orthorhombic molybdenum phosphide (No. 62) by DFT-r2SCAN → perceptual lightness L* 76, colour parameter a* 2, color parameter b* 3, C* 4
tetragonal Pt6AuSn (No. 123) by DFT-r2SCAN → perceptual lightness L* 84, colour parameter a* -2, color parameter b* 5, C* 5